Computed values

* CuAgZnGeS4 in #82: DFT-PBEsol ΔEf -0.43 eV per atom
* AlTiPt6 in #123: r2SCAN+SOC ΔEf -0.82 eV per atom
* Cs2PdF3Cl in #38: hybrid DFT (HSE06) ΔEf -2.13 eV per atom
* La2YCl3 in #12: rVV10 ΔEf -1.61 eV per atom